At the DD-RSH-CAM level, Sn-site In in tetragonal rutile tin dioxide shows an off-centre displacement of the In atom at charge +1 of 0.27 angstrom.